Calculated properties

Compound & Symmetry & System & Functional & Remark & ΔE‡(H$_2$* dissociation, MLIP//MLIP) [eV] & MLIP transition-state energy for H$_2$ dissociation on MLIP-relaxed structures [eV] \\
\hline
MgZrCu$_2$Sn$_2$ & P$\bar{4}$m2 & (001) surface & PET-MAD, on structures that it relaxed and DFT didn't & on the first side of (001), nearest to Cu and Zr & 0.18 & -0.17 \\